Task: estimate the r2SCAN ΔSCF on r2SCAN+rVV10 geometries result for a Cl atom (bonded to Si; accepting an H bond from O) of intact adsorbed SiMeCl3 on non-crystalline HfO2 carrying 6.7 OH per nm² of surface (coverage 0.84 × 10¹⁴ cm⁻²) (remark: not checked against measurements; one small patch, and a learned potential made the glass; at best metastable, as a reacted form is lower; a bond of the surface opens).
Answer: core-level Cl 2p3/2 binding-energy shift (relative to Cl bonded to Si in gaseous SiMeCl3) -1.95 eV, initial-state part of the Cl 2p3/2 shift (relative to Cl bonded to Si in gaseous SiMeCl3) -0.70 eV and final-state (screening) part of the Cl 2p3/2 shift (relative to Cl bonded to Si in gaseous SiMeCl3) -1.25 eV